Simulation summary

PBEsol ΔSCF on r²SCAN+rVV10 geometries predicts that a surface Hf atom (bonded to 6 O, and to O of the adsorbate; 2.0 Å below the adsorbate-free surface's top heavy atom) beside intact adsorbed H2O on hydroxylated m-HfO2(-111) surface with terminal OH, bridging OH and H2O coverages of 2.3, 2.3 and 2.3 nm⁻² (coverage 0.76 per nm²) (remark: its lab check passed, but had no case like this; less sure for a transition metal in a compound) has a Hf 4f7/2 binding energy shift relative to the substrate peak of 0.25 eV.